Simulation summary

crystal, space group, theory, remark, result, experiment
orthorhombic Al₆Pt₅, "Immm, #71", MACE-MPA-0 (machine-learned potential), without LO-TO splitting, highest Γ-point phonon frequency 318 cm⁻¹, -
orthorhombic AlAsCo₂Ta₂, "Ama2, #40", HSE, -, theoretical density 10.70 g/cm3; mean nearest-neighbour (NN) spacing 2.431 angstrom; lattice constant a 7.986 angstrom; unit-cell edge length b 7.987 angstrom; lattice parameter c 11.32 angstrom, -
tetragonal HfTa₃V₄, "P4/mmm, #123", r²SCAN, -, electronic DOS in a window of about ±0.2 eV centered on the Fermi energy 1.706 states/eV per atom, -
aluminum antimonide, -, r²SCAN, -, theoretical density 4.191 g/cm3; mean nearest-neighbour (NN) spacing 2.675 angstrom; lattice constant a 6.177 angstrom; mean distance between the antimony site and the 4 closest atoms 2.675 angstrom, "density = 4218 kg/m³ (298 K), a = 6.13 Å (zincblende, 293 K)"